Computed values

According to BSE on r2SCAN, triclinic (HF)₃(NF₃) (No. 1) (element: N) has an energy of the first N K-edge peak below the conduction band minimum (BSE) of 9.7 eV and a linear dichroism in N K-edge XAS of 20.256 Mb.